DFT results

r²SCAN + Landauer transport gives Ag on the Si sublattice at the (011) twin in C54 TiSi₂ (0.88 solute atoms per nm², with a the shortest axis and c the longest) (remark: this method missed its lab check on pure metals' clean boundaries; may not be converged) a solute contribution to the specific grain boundary resistance of 0.321 fΩ m², a resistance-area product of 1.15 fΩ m², a mean electron reflection probability of 41.3 % and an area-normalized Landauer conductance of 0.3595 ×10¹⁵ S/m².
r²SCAN+rVV10 predicts that Ba-substituted perovskite SrTiO₃ (1 Ba on Sr sites per 4 formula units) ((110) film at -2% biaxial strain, space group Pmm2) (remark: not checked against measurements; for one orientation of the dopants; its symmetry isn't settled) has a strain energy relative to the unstrained cell of 55.3 meV per formula unit and an average in-plane stress (tensile positive) of -8.0 GPa.
HSE06+D3(BJ)//r²SCAN+rVV10 predicts that the Cu_2 cluster on OH/H-terminated Si(100)-(2×1) (one OH and one H per dimer, all OH on the same side of the dimer row) (unreacted with the surface) (remark: the same calculation in r2SCAN+rVV10 missed its lab check; an atom lies within the surface) has an energy of the heaped or upright form less the flat-lying form of 0.27 eV.
DFT (PBEsol) gives Ca-Hf co-doped wurtzite AlN with 4.17% Ca and 4.17% Hf on the cation sites (stress-free, one quasi-random Al44Ca2Hf2N48 cell) (remark: the same calculation in HSE06 missed its lab check) a calculated electronic band gap (counting any defect levels) of 3.4 eV.
HSE06 hybrid DFT gives P at the Al position in sapphire (Al₂O₃) (in its lowest form at each charge) (remark: the supercell may bias an open shell's anisotropy; it may have changed its form; not checked against measurements) a ΔE^f (q = -1, EF = Ev, σ ∥ [100], ε = -1%) of 50 meV and a ΔE^f (q = -1, EF = Ev, σ ∥ [100], ε = +1%) of -215 meV.
PBEsol on r²SCAN+rVV10 geometries gives the perovskite phase of SrTiO₃ ((001) film at -3% biaxial strain, space group I4cm, pseudocubic axes a ≤ b) (remark: this method missed its lab check) an aa component of the electronic dielectric tensor of 6.17, a b-axis optical permittivity of 6.17 and an optical dielectric constant along the c axis of 5.51.
transition-state theory on rev-vdW-DF2//r²SCAN+rVV10 gives tetrakis(dimethylamido)hafnium adsorbed on a full inhibitor layer of ethanol (bound by EtOH + OH* → C2H5O* + H2O; 5.9 per nm²), less one molecule per cell, on amorphous HfO₂ with 6.7×10¹⁴ OH/cm² (1.19 nm² cell, gas at 10 Pa) (remark: not checked against measurements; one patch of a glass that a learned potential made; with estimated vibrations) a log10(equilibrium coverage) of the molecularly adsorbed species at 250 °C, as a fraction of sites and with reactions neglected of -9.4.
ωB97X-D3(BJ) predicts that gaseous SiH2FBr⁺ (doublet, cation of: bromofluorosilane) has a Hirshfeld spin density on F of 0.00 and a Hirshfeld spin density on Br of 0.92.
ωB97M-V//ωB97X-D3(BJ) gives the gas-phase EI fragmentation pathway MnOCl + e⁻ → MnCl + O⁺ + 2e⁻ (remark: not checked against measurements; unsure, as CCSD(T) disagrees; spin-contaminated) a 0 K thermochemical threshold energy of 17.83 eV.
PBEsol ΔSCF on HSE06 geometries gives a Si atom (bonded to 3 Si at 2.31 to 2.38 Å; 0.0 Å from the defect's centre; 0.7 Å into the Si from the interface) at a Si dangling bond (backed by three Si, a centre of the Pb family) (charge -1; 0.7 Å into the Si from the interface) in a stack of SiO₂/Si(001) (model 3) (remark: atoms' shifts narrowly missed their lab check; one small model of the interface; the frozen core made Si's shifts 12% too large in test molecules) a Si 2p core-level shift relative to the mean binding energy inside defect-free Si of -1.35 eV, an initial-state component of the Si 2p binding-energy shift, referenced to the average peak position inside the pristine silicon of -1.41 eV and a Si 2p final-state shift, referenced to the mean peak position in the interior of the pristine Si of 0.06 eV.
CCSD(T)//ωB97X-D3(BJ) gives the gas-phase ion-pair formation e⁻ + Al(OMe)2 → Al(OMe)⁺ + OCH3⁻ + e⁻ (remark: not checked against measurements) a 0 K thermochemical threshold energy of 9.94 eV.
HSE06 hybrid DFT predicts that an As-on-Ga antisite in GaAs (gallium arsenide) (net spin 0 μB at charge +2 and 1 μB at charge +1) has a total mass-weighted distortion ΔQ (+2/+1) of 1.76 amu^½ Å and a maximum atomic displacement between charge states +2 and +1 of 0.08 angstrom.
DFT (PBEsol) predicts that Mn migration by the interstitial mechanism in HfZrO4 in Pc (an ordered alloy, path: the lowest for long-range travel along one line, charge +3) (remark: a rival form or path lies close; the supercell may bias an open shell's anisotropy; not checked against measurements) has a ∂Em/∂ε_biax in the (001) plane, tensile strain positive of -85 meV/% and a change in migration barrier per unit tensile strain, uniaxial stress along [100] of -68 meV/%.
HSE06-D3(BJ) on r²SCAN+rVV10 geometries gives a parallel bilayer of CdI2-type CaCl2 on InSe in AbbA BcA stacking (sites lettered from the bottom, anions in capitals, strained to a common lattice) (remark: not checked against measurements) a ΔV (top vacuum − bottom vacuum) of 102.6 mV.
r²SCAN+rVV10 predicts that a shorted metal-ferroelectric-metal structure of Pca2_1 Hf₀.₅Zr₀.₅O₂(001) with Mo(110) as top and bottom electrodes (8 cation planes thick, ordered alloy, bcc Mo strained to fit the film, abrupt single-domain model, polarization counted from cubic fluorite, with Al in place of all the outermost cations and 1/2 O removed for each outermost cation at its top interface, polarized away from the top interface, planes counted from the interface that the polarization points away from) (remark: not checked against measurements) has an out-of-plane polar cation–anion displacement δz in cation plane 2 of 0.22 angstrom, an out-of-plane polar cation–anion displacement δz in cation plane 3 of 0.23 angstrom, an out-of-plane polar cation–anion displacement δz in cation plane 4 of 0.23 angstrom, an out-of-plane polar cation–anion displacement δz in cation plane 5 of 0.24 angstrom, an out-of-plane polar cation–anion displacement δz in cation plane 6 of 0.24 angstrom and an out-of-plane polar cation–anion displacement δz in cation plane 7 of 0.23 angstrom.
r²SCAN+rVV10 gives the reaction HfCp(NMe2)3 → C11H22HfN3* + H* (by C-H scission; HfCp(NMe2)3 = (cyclopentadienyl)tris(dimethylamido)hafnium) at a full inhibitor layer of benzaldehyde (bound by benzaldehyde → C7H5O* + ½ H2; 2.5 per nm²), less one molecule per cell, on clean Ru(0001) (1.57 nm² cell) (remark: an unconfirmed saddle) a QTAIM charge of the reacting Ru atom at the transition state of 0.04 e, a QTAIM charge of the reacting C atom at the transition state of 0.52 e and a QTAIM charge of the reacting H atom at the transition state of -0.22 e.
scalar-relativistic r²SCAN gives the Li–V pair (neutral atoms, isolated) (lowest electronic state found, the interaction energy over the bare nuclei's repulsion) (remark: not checked against measurements) a screening function χ at an internuclear separation of 0.07 Å of 0.619, a screening function χ at an internuclear separation of 0.1 Å of 0.523, a screening function χ at an internuclear separation of 0.125 Å of 0.461, a screening function χ at an internuclear separation of 0.15 Å of 0.411, a screening function χ at an internuclear separation of 0.2 Å of 0.330 and a screening function χ at an internuclear separation of 0.25 Å of 0.264.
rev-vdW-DF2 gives atomic Ni adsorbed on Al/Ni-terminated NiAl(110) precovered with 6.4 O per nm² (0.94 nm² cell) (remark: the search may have missed a lower arrangement of the layer) a Bader charge on the adsorbate (net) of -0.61 e, a ΔΦ_ads of -0.31 eV and a top harmonic vibrational frequency of the adsorbed species of 202 1/cm.
PBE0-D3(BJ)//ωB97X-D3(BJ) gives the gas-phase dissociative electron attachment e⁻ + HfCp(OMe)2 → Hf(OMe)2⁻ + Cp (remark: not checked against measurements) a 0 K thermochemical threshold energy of 3.99 eV.
r²SCAN ΔSCF on r²SCAN+rVV10 geometries predicts that an N atom (in C2CoNO3; bonded to O and Co) of reacted Co(CO)3(NO) (split into C2CoNO3 (on Rh) and CO (on Rh)) on clean Rh(111) (coverage 1.01 per nm²) (remark: its lab check passed, but had no case like this; other products may be lower) has a BE(N 1s) relative to the Fermi edge with single-line experimental calibration of 400.14 eV.
DD-RSH-CAM predicts that Cu at an interstitial site in MgAl₂O₄ spinel (remark: a lower state may be missing; less sure for a partly filled d or f shell; the host's gap may be too wide; this method missed its lab check) has a (2+/3+) thermodynamic transition level above the valence band edge of 1.10 eV, a (2+/3+) thermodynamic transition level below the conduction band edge of 8.13 eV, a (+/2+) thermodynamic transition level above the valence band edge of 4.65 eV, a (+/2+) thermodynamic transition level below the conduction band edge of 4.58 eV, a (-/+) thermodynamic transition level above the valence band edge of 8.26 eV and a (-/+) thermodynamic transition level below the conduction band edge of 0.97 eV.
CCSD(T)//ωB97X-D3(BJ) predicts that dissociative electron attachment to gas-phase CuF(OH) yielding F⁻ and Cu(OH) (remark: not checked against measurements) has a 0 K thermochemical threshold energy of 0.46 eV.
r2SCAN meta-GGA predicts that the 13 O atoms (those within 4 Å of the defect) at an O vacancy (charge 0; the missing O was bonded to 4 In; nearest metals In at 1.7 Å, In at 1.9 Å, In at 2.4 Å, In at 2.7 Å and In at 3.6 Å) in non-crystalline In–Ga–Zn oxide with [In]:[Ga]:[Zn] = 2:1:1 (remark: not checked against measurements; a learned potential made the glass) has an initial-state ⟨EB(defect) − EB(no defect)⟩ for the O 1s level of the same atoms of 0.07 eV.
r2SCAN meta-GGA predicts that an O vacancy in amorphous InGaZnO4 (mean over sites) (remark: a learned potential made the glass; not checked against measurements; the RPA puts such levels lower in energy; some of its traps are shallow in r2SCAN, and may ionise in a larger cell) has a (0/2+) thermodynamic transition level below the conduction band edge of -0.33 eV, a (+2/0) charge transition level below the conduction band minimum, after any downhill hop in each charge state of -0.45 eV and a depth of the +2/0 charge-transition level below the conduction-band minimum, same site for both charge states of -0.19 eV.
ωB97M-V//ωB97X-D3(BJ) predicts that the gas-phase dissociation HfCp2(OH)2⁻ → HfCp2(OH) + OH⁻ (remark: not checked against measurements; more diffuse functions might bind the anion more; the ion is at best metastable) has a dissociation energy at 0 K of 2.63 eV.
HSE06 on r²SCAN geometries predicts that a Zn atom (bonded to 4 O and 1 H; to 5 O without the defect; 1.85 Å from the defect) at an O vacancy holding one H (charge -1; as H on metal; the missing O was bonded to 1 Ga and 3 Zn; nearest metals Ga at 1.6 Å, Zn at 1.6 Å, Ga at 2.0 Å, Ga at 3.2 Å and Ga at 3.3 Å) in non-crystalline In–Ga–Zn oxide with [In]:[Ga]:[Zn] = 1:3:2 (remark: such values missed their lab check; a learned potential made the glass; it may ionize in a larger cell; metals trap two of the electrons, and in HSE06 such forms are almost never as stable as charge +1) has a C_Q (e²qQ/h) of ⁶⁷Zn of -27.9 MHz.
DFT (PBEsol) predicts that Mg-substituted polar orthorhombic Hf₀.₅Zr₀.₅O₂ with Mg on 6.25% of cation sites and 3.12% of the O sites vacant to compensate it ((001) film at 0% biaxial strain, one quasi-random Hf15Zr15Mg2O62 cell) (remark: not checked against measurements) has an a-axis length of 5.214 angstrom, a lattice constant b of 5.040 angstrom and a c-axis length of 5.071 angstrom.
r²SCAN on r²SCAN+rVV10 geometries predicts that the reaction Hf-O + HF → Hf-F + H-O of one molecule with one Hf-O bond in amorphous Hf2Si2O5N2 (at one 1.89 Å bond picked as typical, with the attacked Hf bonded to 3 O and 2 N, and the leaving O to 1 Si and 1 Hf at an angle of 157° to the bond) (remark: the same calculation in r2SCAN+rVV10 missed its lab check on reaction energies; a learned potential made the glass; the search is unsure in glasses with a metal; the attacked bond doesn't fully break) has an E(product) − E(empty glass) − E(free molecule) of -0.15 eV.
r²SCAN on PBEsol geometries gives randomly placed Ru vacancies in RuAl in Pm-3m (2.8 per 100 lattice sites, or 6% of the Ru sites) an approximate Ru share of the projected DOS at the Fermi level of 100 % and an approximate Al share of the projected DOS at the Fermi level of 0.0 %.
RPBE gives the jump of one solute Re atom into a neighboring Cu vacancy in Cu in Fm3̄m, no. 225 (2.53 Å jump with fractional vector 0, 0.5, 0.5) (remark: not checked against measurements; not relaxed in its magnetic state) a saddle-point energy relative to the initial state of 1.04 eV.
r2SCAN meta-GGA gives wurtzite-phase GaN ((0001) film at 0% biaxial strain) (remark: not checked against measurements) a longitudinal wave velocity along the c axis at constant electric displacement of 8.14 km s⁻¹.
r²SCAN with semicore states predicts that a Zn atom (bonded to 4 O at 1.97 to 2.07 Å) in amorphous In-Zn oxide (In:Zn = 2:1) (defect-free, quenched sample 2) (remark: such values missed their lab check; a learned potential made the glass) has a C_Q (e²qQ/h) of ⁶⁷Zn of -18.8 MHz.